{"formula": "conversion of Ta(NH)F3* to Ta(HF)NF2* on N-terminated ε-TaN(10-11)", "xc": "rev-vdW-DF2", "remark": "this method missed its lab check; a lower path, on which other bonds change too, may exist; the barrier may be too low, as DFT didn't follow the whole path; a much lower path may exist", "barrier height from the adsorbed reactant to the transition state [eV]": 2.40}
{"formula": "bare monoclinic ZrO2(-111) substrate", "case": "ordered monolayer of the thiol C2H6S (R-SH → RS* + H*, R = ethyl, H* on a surface anion)", "xc": "r2SCAN+rVV10 on rev-vdW-DF2 geometries", "remark": "this kind of calculation missed its lab check; at one density or more, protons moved, so the layer isn't quite the equation's product", "most favorable packing density by energy per molecule (2.25 or 4.51) [molecules/nm²]": 2.25}
{"formula": "monoclinic hafnium oxide", "sg": "P21/c", "case": "complex of S incorporated on the O sublattice and the O vacancy, charge +2, on the O site with 3 Hf at 2.04 to 2.14 Å, atom: Hf with 5 O at 2.02 to 2.17 Å and 1 S at 2.43 Å, 2.3 Å from the defect", "xc": "r2SCAN", "ground-state partial charge on hafnium from Bader analysis [e]": 2.53, "change in Hf Bader charge relative to the perfect crystal [e]": -0.12}
{"formula": "non-crystalline In–Ga–Zn oxide with [In]:[Ga]:[Zn] = 2:2:1", "case": "In atom (neighbours O at 2.13, 2.14, 2.16, 2.22 and 2.25 Å; H at 1.87 Å; nearest metal Ga at 3.07 Å; 1.87 Å from the defect) at interstitial H (charge -1; as H on metal; nearest metals In at 1.9 Å, In at 2.0 Å, In at 2.8 Å, In at 3.1 Å and In at 3.4 Å)", "xc": "HSE06 on r2SCAN geometries", "remark": "such values missed their lab check, which had only other elements; a learned potential made the glass; usually not the lowest form at this charge; the sign means little, as η is near 1", "C_Q(¹¹⁵In) [MHz]": 126, "asymmetry parameter η of the electric field gradient tensor": 0.96}
{"formula": "α-AlF3 (11-20) surface", "case": "reaction Al(acac)* + 2 F* → Al vacancy + AlF2(acac)(g) at a top Al atom (originally bonded to 5 F), surface area of 1.39 nm² per cell", "xc": "RPBE//r2SCAN+rVV10", "remark": "not checked against measurements", "E_des of the etch product [eV]": 1.97}
{"formula": "wurtzite GaN with 8.33% Li and 8.33% Nb on the cation sublattice", "case": "fully relaxed, one Ga40Li4Nb4N48 SQS, uniform switching through the layered hexagonal (P6_3/mmc) structure", "xc": "r2SCAN+rVV10", "mean distance moved by the anions relative to the cations [angstrom]": 1.189, "path-averaged dynamical charge of the anion [e]": -3.00}
{"formula": "tetragonal tin monoxide", "case": "F incorporated on the O sublattice, charge +1, atom: Sn with 3 O at 2.14 to 2.23 Å and 1 F at 2.37 Å, 2.4 Å from the defect", "xc": "r2SCAN", "ground-state partial charge on tin from Bader analysis [e]": 1.33, "change in Sn Bader charge relative to the perfect crystal [e]": 0.01}
{"formula": "an adlayer of NH2 on Si-terminated tetragonal MoSi2(112)", "case": "1.24 nm² cell", "xc": "rev-vdW-DF2", "remark": "the surface itself rearranges", "electron work function at a surface coverage of 9.7 nm⁻² [eV]": 2.99, "Δq_Bader per adsorbate (mean, negative for electron gain) at 9.7 nm⁻² [e]": -0.77, "electron work function at a surface coverage of 12.9 nm⁻² [eV]": 2.57, "Δq_Bader per adsorbate (mean, negative for electron gain) at 12.9 nm⁻² [e]": -0.77, "electron work function at a surface coverage of 13.7 nm⁻² [eV]": 2.81, "Δq_Bader per adsorbate (mean, negative for electron gain) at 13.7 nm⁻² [e]": -0.77}
{"formula": "4H-silicon carbide", "sg": "P63mc", "case": "carbon divacancy, C(k) and C(k) sites, total magnetization 1 μ_B (q = +1) and 0 μ_B (q = 0)", "xc": "DD-r2SCAN", "remark": "such barriers missed their lab check, and real ones can be far lower", "Marcus electron-capture barrier, q = +1 [eV]": 0.62, "Marcus barrier height for hole trapping at the defect with charge 0 [eV]": 0.84}
{"formula": "gaseous MgCl(OSiMe3)⁺", "case": "doublet, cation of: chloro(trimethylsiloxo)magnesium", "xc": "ωB97X-D3(BJ)", "Hirshfeld charge q(Mg) [e]": 0.84, "Hirshfeld charge q(Cl) [e]": -0.31, "Hirshfeld charge on the trimethylsiloxo ligand [e]": 0.47, "Hirshfeld spin density on Mg": 0.00, "Hirshfeld spin density on Cl": 0.00, "Hirshfeld spin population on the trimethylsiloxo ligand": 1}
{"formula": "VSi2", "sg": "P6222", "xc": "PBEsol on rescaled r2SCAN geometries", "remark": "not checked against measurements", "ballistic conductance per cross-sectional area of the bulk crystal for [11-20] transport at 300 K [×10¹⁵ S/m²]": 0.430}
{"formula": "carbon (C)", "sg": "Fd-3m", "case": "substitutional F, charge 0, spin 3/2, about C3v symmetry, nucleus: F with 1 C at 1.35 Å, part of the defect, 2.02 Å from the atom with the most spin", "xc": "HSE06", "remark": "a state with opposed spins is lower; not HSE06's ground state; in a test radical the isotropic part was over 25% off the all-electron value", "principal value of A(¹⁹F) with the smallest magnitude [MHz]": 909, "middle-magnitude ¹⁹F HFC tensor principal component [MHz]": 999, "principal value of A(¹⁹F) with the largest magnitude [MHz]": 999, "core-polarization contribution to the isotropic ¹⁹F hyperfine constant [MHz]": -44.8}
{"formula": "clean Si0.5Ge0.5(001) surface with (2×1) periodicity", "case": "reaction SiH2Cl2(g) → SiHCl2* + H* (dissociative adsorption) at the two atoms of one dimer (bare Si and bare Si), A = 2.46 nm² per surface cell", "xc": "transition-state theory on r2SCAN+rVV10", "remark": "this method missed its lab check on barriers; one random arrangement of the alloy", "log10 k (s⁻¹) for barrier crossing from the adsorbed state, 800 °C": 11.0, "log10 k (s⁻¹) for barrier crossing from the adsorbed state, 1000 °C": 11.2}
{"formula": "monoclinic (P21/c) Hf0.5Zr0.5O2 with Y on 6.25% of the cation sites and compensating vacancies on 1.56% of the O sites", "case": "clamped to the polar phase's (001) plane at 0% biaxial strain, in its own lowest orientation, one quasi-random Hf15Zr15Y2O63 cell", "xc": "LDA", "remark": "not checked against measurements", "energy difference from the polar Pca2_1 film, E − E_film(Pca2_1) [meV per formula unit]": -24.8}
{"formula": "defect complex of Cu_Ga and H near the interface of amorphous Al2O3 on amorphous InGaZnO4", "case": "1.9 Å from interface 1 on the amorphous InGaZnO4 side", "xc": "r2SCAN", "remark": "one site in one model; the glass itself may hold the carrier; includes a wider rearrangement of the stack; its depth differs with its charge; the same calculation in HSE06 missed its lab check", "ε(+3/0) − E_VBM, a-InGaZnO4 [eV]": 0.10}
{"formula": "gaseous PCl2Br", "case": "name: bromodichlorophosphine", "xc": "ωB97M-V//ωB97X-D3(BJ)", "remark": "not checked against measurements", "adiabatic ionization energy [eV]": 9.63, "adiabatic electron affinity (EA_a) [eV]": 1.43, "negative-ion vertical detachment energy [eV]": 3.75}
{"formula": "bixbyite indium oxide", "case": "Ga incorporated on the In sublattice, In position of site symmetry S6, defect charge +2", "xc": "HSE06", "remark": "rough, as an atom is too loosely held to be harmonic", "smallest eigenvalue of the on-site force-constant matrix of Ga [eV/Å²]": 6.2, "on-site force constant of Ga along the intermediate principal axis [eV/Å²]": 23.9, "on-site force constant of Ga along the stiffest direction [eV/Å²]": 24.6}
{"formula": "TiN(111), with a full layer of O in the places of the next N, after adsorbing 19.4 F per nm²", "case": "surface area of 0.93 nm² per cell", "xc": "r2SCAN+rVV10", "remark": "a rebuilt layer, which a real surface needn't reach; from a provisional projection", "mean Ti–O back-bond ICOHP on the unmodified surface (bonds that stay intact, surface Ti later lifted and bonded to 3 added F) [eV]": -4.21, "⟨ICOHP⟩ of intact Ti–O back bonds after modification (lifted surface Ti carrying 3 added F) [eV]": -4.71}
{"formula": "gaseous CHF2CF2", "case": "name: 1,1,2,2-tetrafluoroethyl radical", "xc": "ωB97M-V without VV10//ωB97X-D3(BJ)", "remark": "not checked against measurements", "static isotropic electronic polarizability α_iso [Å³]": 4.53}
{"formula": "bare W(110)", "case": "C atom (in C3H9Si; bonded to 3 H and Si, and to W of the surface; one of 2 alike) of reacted SiHMe3 (split into C3H9Si (on W) and H (on W)), coverage 0.88 per nm²", "xc": "r2SCAN on r2SCAN+rVV10 geometries", "remark": "other products may be lower", "Bader effective charge of carbon in the ground state [e]": -0.77, "net Bader charge of the core-ionized carbon atom, core-hole charge included [e]": -1.41, "extra electrons in the adsorbate's Bader volumes with the core hole relative to the ground state (overestimate of charge transfer)": 0.58}
{"formula": "cubic Y2O3", "sg": "Ia-3", "case": "P on Y's site, on the 24d site with 6 O neighbours at a mean 2.28 Å", "xc": "HSE06", "remark": "the host's gap may be too narrow", "trap level E_t − E_v (0/+2) [eV]": 3.79, "trap depth E_c − E_t (0/+2) [eV]": 1.86}
{"formula": "loss of one H atom from adsorbed NH3 to the Mo(110) surface, leaving NH2* and H*, at a fluorine precoverage of 7.1 atoms per nm²", "case": "in-plane cell area 1.12 nm²", "xc": "RPBE//rev-vdW-DF2", "remark": "not checked against measurements", "reaction energy for separately adsorbed reactants and products [eV]": -0.14}
{"formula": "the reaction SiFCH3* → SiCH3* + F* on Ru(0001)", "xc": "rev-vdW-DF2", "Si-F bond length in the transition state (breaking bond) [angstrom]": 2.52, "imaginary frequency of the transition state (magnitude, rigid slab) [cm-1]": 136, "net atomic Bader charges summed over the adsorbate in the transition state [e]": 0.03, "change in forward activation energy on including zero-point energy [eV]": -0.02}
{"formula": "heavily indium-doped 3C-SiC (F-43m) with 1.56% silicon-site substitution (7.6×10²⁰ cm⁻³)", "case": "periodic charge-neutral doping, pristine r2SCAN lattice constants, SOC not included", "xc": "r2SCAN", "remark": "not checked against measurements; its carriers are neither clearly free nor bound; the valence band edge is ill-defined", "calculated majority-spin in-gap impurity band centroid above the valence band edge [eV]": 0.05, "calculated onset of the in-gap majority-spin impurity band (VBM set to zero) [eV]": -0.02, "calculated upper edge of the majority-spin impurity band in the gap, measured from the valence band maximum [eV]": 0.13, "electron occupancy of the in-gap impurity band in the majority-spin channel [%]": 95, "weight of the majority-spin in-gap impurity states on the In site [%]": 9, "weight on the first coordination shell of In of the majority-spin impurity band (IB) within the bandgap [%]": 23}